DFT-PBEsol gives the (110) surface of zinc-blende GaP in #216 (15.6 Å slab) a surface energy of 0.9 J/m2. In the lab, it shows a surface energy of 1.5 J/m² (single crystal, (110) face, indentation bend fracture). PET-MAD-S 1.6 (machine-learned potential) gives the (0001) surface of Ir2ZnSi2 in #164 (11.0 Å slab) a surface energy of 1.6 J/m2. MACE-MPA-0 (machine-learned potential) gives the (110) surface of Li3In in Fm-3m (9.4 Å film) a surface energy of 0.5 J/m2. PET-OMat-S (machine-learned potential) predicts that the (110) surface of PbBi in #123 (12.5 Å slab) has a surface energy of 0.3 J/m2.